crystal; symmetry; system; method; result
Tl₄WO₅; I4, No. 79; -; DFT-PBEsol; formation energy per atom -1.3 eV per atom
NbWMoS₆; P3m1, No. 156; under uniaxial strain of +1.5% in the [112̄0] direction; rVV10; volume 19 Å³ per atom
ordered ZnSn₀.₅Si₀.₅O₃; R3, No. 146; -; rigid-ion Morse (force field); "VRH shear modulus G 95.92 GPa; polycrystalline Young's modulus (Hill) 250.9 GPa; elastic modulus C11 372.6 GPa; elastic modulus C12 146.9 GPa; elastic modulus C13 135.5 GPa; elastic modulus C33 378.9 GPa"
CsSrBi; P4/nmm, No. 129; P = 2 GPa; DFT (LDA); directional harmonic mean hole mass ⟨1/m_h*⟩⁻¹ 0.637 m0
SrAu2Zn2; P4/nmm; on the lattice of SrAu2Al2; r2SCAN+SOC; electronic DOS in a window of about ±0.2 eV centered on the Fermi energy 0.416 states/eV per atom
PtTa₂O₆; P4₂/mnm, No. 136; -; DFT-r2SCAN; formation energy per atom -2.3 eV per atom
O; R-3m; at 1.5 GPa; LC-ωPBE; calculated band-gap energy 9.6 eV
MoNi3; R-3m; on the lattice of MoPd3; HSEsol; net spin moment 0.6 μB/atom